With transition-state theory on r2SCAN+rVV10, we obtain for a single ruthenium adatom on the (110) surface of tungsten with half a monolayer of oxygen ordered (2×1) in threefold hollow sites (remark: this method missed its lab check on barriers; the adatom is metastable, as it's lower once it enters or rearranges the surface; a lower route may have been missed) a k_hop,2 per path, second-easiest direction (T = 25 °C) of 7e-12 s⁻¹, a k_hop,2 per path, second-easiest direction (T = 100 °C) of 3.9e-07 s⁻¹, a k_hop,2 per path, second-easiest direction (T = 250 °C) of 0.10 s⁻¹ and a k_hop,2 per path, second-easiest direction (T = 400 °C) of 100 s⁻¹.
With transition-state theory on RPBE with r2SCAN+rVV10's prefactor, we obtain for a single Pt adatom on clean NiSi(010) (Pnma setting with b as the shortest axis) (remark: the same calculation in r2SCAN+rVV10 missed its lab check on barriers; probably depends on the cell's size; the thin slab distorts; the surface is metastable, as it has a lower form) a k_hop,2 per path, second-easiest direction (T = 25 °C) of 3.3e-22 s⁻¹, a k_hop,2 per path, second-easiest direction (T = 100 °C) of 2.3e-15 s⁻¹, a k_hop,2 per path, second-easiest direction (T = 250 °C) of 1.5e-07 s⁻¹ and a k_hop,2 per path, second-easiest direction (T = 400 °C) of 0.0032 s⁻¹.
With transition-state theory on r2SCAN+rVV10 with RPBE's prefactor, we obtain for a platinum adatom on nickel (110) (remark: this method missed its lab check on barriers) a k_hop,2 per path, second-easiest direction (T = 25 °C) of 6.5e-19 s⁻¹, a k_hop,2 per path, second-easiest direction (T = 100 °C) of 8.6e-13 s⁻¹, a k_hop,2 per path, second-easiest direction (T = 250 °C) of 8.2e-06 s⁻¹ and a k_hop,2 per path, second-easiest direction (T = 400 °C) of 0.060 s⁻¹.
Calculations on a lone Ni adatom on the bare (001) facet of tetragonal W2N (isotypic with β-Mo2N) with transition-state theory on rev-vdW-DF2 (remark: the same calculation in r2SCAN+rVV10 missed its lab check on barriers; the adatom is metastable, as it's lower once it enters or rearranges the surface; the surface is metastable, as it has a lower form) yield a k_hop,2 per path, second-easiest direction (T = 25 °C) of 3.3e-07 s⁻¹, a k_hop,2 per path, second-easiest direction (T = 100 °C) of 0.0019 s⁻¹, a k_hop,2 per path, second-easiest direction (T = 250 °C) of 38 s⁻¹ and a k_hop,2 per path, second-easiest direction (T = 400 °C) of 9100 s⁻¹.
With transition-state theory on r2SCAN+rVV10 with RPBE's prefactor, we obtain for a ruthenium adatom on cobalt (10-10) (remark: this method missed its lab check on barriers) a k_hop,2 per path, second-easiest direction (T = 25 °C) of 5.3e-11 s⁻¹, a k_hop,2 per path, second-easiest direction (T = 100 °C) of 1.8e-06 s⁻¹, a k_hop,2 per path, second-easiest direction (T = 250 °C) of 0.26 s⁻¹ and a k_hop,2 per path, second-easiest direction (T = 400 °C) of 190 s⁻¹.
With transition-state theory on HSE06//r2SCAN+rVV10 with r2SCAN+rVV10's prefactor, we obtain for a Si adatom on bare GaN(10-10) (remark: the same calculation in r2SCAN+rVV10 missed its lab check on barriers; the adatom is metastable, as it's lower once it enters or rearranges the surface) a k_hop,2 per path, second-easiest direction (T = 25 °C) of 1e-25 s⁻¹, a k_hop,2 per path, second-easiest direction (T = 100 °C) of 3.5e-18 s⁻¹, a k_hop,2 per path, second-easiest direction (T = 250 °C) of 1.4e-09 s⁻¹ and a k_hop,2 per path, second-easiest direction (T = 400 °C) of 7.9e-05 s⁻¹.
Calculations on a single Ir adatom on Cu(110) under 1.5% of biaxial tension with transition-state theory on r2SCAN+rVV10 (remark: not checked against measurements; the adatom is metastable, as it's lower once it enters or rearranges the surface) yield a k_hop,2 per path, second-easiest direction (T = 25 °C) of 4e-28 s⁻¹, a k_hop,2 per path, second-easiest direction (T = 100 °C) of 3.8e-20 s⁻¹, a k_hop,2 per path, second-easiest direction (T = 250 °C) of 4.7e-11 s⁻¹ and a k_hop,2 per path, second-easiest direction (T = 400 °C) of 5.2e-06 s⁻¹.
Calculations on an Al adatom on bare RuAl(110) with transition-state theory on RPBE with rev-vdW-DF2's prefactor (remark: the same calculation in r2SCAN+rVV10 missed its lab check on barriers) yield a k_hop,2 per path, second-easiest direction (T = 25 °C) of 0.0056 s⁻¹, a k_hop,2 per path, second-easiest direction (T = 100 °C) of 6.2 s⁻¹, a k_hop,2 per path, second-easiest direction (T = 250 °C) of 18000 s⁻¹ and a k_hop,2 per path, second-easiest direction (T = 400 °C) of 1.6e+06 s⁻¹.
With transition-state theory on r2SCAN+rVV10, we obtain for a single Cu adatom on one layer of pseudomorphic Ru on Mo(110) (remark: not checked against measurements; a lower route may have been missed; the added element's arrangement is assumed; the prefactor is assumed, and may be tenfold off) a k_hop,2 per path, second-easiest direction (T = 25 °C) of 46 s⁻¹, a k_hop,2 per path, second-easiest direction (T = 100 °C) of 7200 s⁻¹, a k_hop,2 per path, second-easiest direction (T = 250 °C) of 2.3e+06 s⁻¹ and a k_hop,2 per path, second-easiest direction (T = 400 °C) of 5.6e+07 s⁻¹.
With transition-state theory on r2SCAN+rVV10, we obtain for a single Au adatom on Si(100)-(2×1), with one H on each dimer atom (remark: this method missed its lab check on barriers; a lower route may have been missed; it has partly or wholly broken a bond of the surface; the prefactor is assumed, and may be tenfold off) a k_hop,2 per path, second-easiest direction (T = 25 °C) of 1.6e-06 s⁻¹, a k_hop,2 per path, second-easiest direction (T = 100 °C) of 0.011 s⁻¹, a k_hop,2 per path, second-easiest direction (T = 250 °C) of 280 s⁻¹ and a k_hop,2 per path, second-easiest direction (T = 400 °C) of 83000 s⁻¹.
Calculations on a Rh adatom on bare InAs(110) with transition-state theory on HSE06//r2SCAN+rVV10 with r2SCAN+rVV10's prefactor (remark: the same calculation in r2SCAN+rVV10 missed its lab check on barriers; the adatom is metastable, as it's lower once it enters or rearranges the surface; it lies within the top layers, so is no ordinary adatom) yield a k_hop,2 per path, second-easiest direction (T = 25 °C) of 7e-09 s⁻¹, a k_hop,2 per path, second-easiest direction (T = 100 °C) of 8.7e-05 s⁻¹, a k_hop,2 per path, second-easiest direction (T = 250 °C) of 4.0 s⁻¹ and a k_hop,2 per path, second-easiest direction (T = 400 °C) of 1500 s⁻¹.
With transition-state theory on PBEsol with r2SCAN+rVV10's prefactor, we obtain for a single Ir adatom on Ir(110)-(1×2), with missing rows (remark: the same calculation in r2SCAN+rVV10 missed its lab check on barriers) a k_hop,2 per path, second-easiest direction (T = 25 °C) of 1e-15 s⁻¹, a k_hop,2 per path, second-easiest direction (T = 100 °C) of 2.9e-10 s⁻¹, a k_hop,2 per path, second-easiest direction (T = 250 °C) of 0.00049 s⁻¹ and a k_hop,2 per path, second-easiest direction (T = 400 °C) of 1.4 s⁻¹.
Calculations on a Pt adatom on bare AlN(10-10) with transition-state theory on HSE06//r2SCAN+rVV10 with r2SCAN+rVV10's prefactor (remark: the same calculation in r2SCAN+rVV10 missed its lab check on barriers) yield a k_hop,2 per path, second-easiest direction (T = 25 °C) of 9e-18 s⁻¹, a k_hop,2 per path, second-easiest direction (T = 100 °C) of 7.7e-12 s⁻¹, a k_hop,2 per path, second-easiest direction (T = 250 °C) of 4.5e-05 s⁻¹ and a k_hop,2 per path, second-easiest direction (T = 400 °C) of 0.25 s⁻¹.
With transition-state theory on HSE06//r2SCAN+rVV10 with r2SCAN+rVV10's prefactor, we obtain for a single Co adatom on bare α-quartz SiO2(0001), closed by siloxane bridges (remark: the same calculation in r2SCAN+rVV10 missed its lab check on barriers; only a scale, as the barrier is under 3 kT) a k_hop,2 per path, second-easiest direction (T = 100 °C) of 2.1e+11 s⁻¹, a k_hop,2 per path, second-easiest direction (T = 250 °C) of 4.7e+11 s⁻¹ and a k_hop,2 per path, second-easiest direction (T = 400 °C) of 7.4e+11 s⁻¹.
Calculations on an isolated Cu adatom on clean β-Mo2N(001) with transition-state theory on RPBE with rev-vdW-DF2's prefactor (remark: the same calculation in r2SCAN+rVV10 missed its lab check on barriers) yield a k_hop,2 per path, second-easiest direction (T = 25 °C) of 0.0017 s⁻¹, a k_hop,2 per path, second-easiest direction (T = 100 °C) of 2.2 s⁻¹, a k_hop,2 per path, second-easiest direction (T = 250 °C) of 8100 s⁻¹ and a k_hop,2 per path, second-easiest direction (T = 400 °C) of 770000 s⁻¹.
With transition-state theory on r2SCAN+rVV10 with PBEsol's prefactor, we obtain for a molybdenum adatom on ruthenium (10-10) (remark: this method missed its lab check on barriers; the slab's magnetism may be an artefact) a k_hop,2 per path, second-easiest direction (T = 25 °C) of 3.6e-09 s⁻¹, a k_hop,2 per path, second-easiest direction (T = 100 °C) of 5.1e-05 s⁻¹, a k_hop,2 per path, second-easiest direction (T = 250 °C) of 2.7 s⁻¹ and a k_hop,2 per path, second-easiest direction (T = 400 °C) of 1100 s⁻¹.